Simulation summary

HSEsol run on MoSe8Ti2Zr [C2/m], nanosheet, layer number N = 1 (remark: doubtful: this k-mesh is coarse for a metal) finished: workfunction = 5.72 eV
DFT (PBEsol) run on CeHRuSi(100) surface [P4/nmm], 8.3 Å thick finished: surface energy γ = 1.88 J/m²
DFT (PBEsol) run on BaHgKSb(110) surface [F-43m], 8.7 Å thick finished: surface energy γ = 0.39 J/m²
hybrid DFT (HSE06) run on B2 InRh, Mn incorporated on the Rh sublattice, 1/16 substitution finished: substitutional energy = 3.59 eV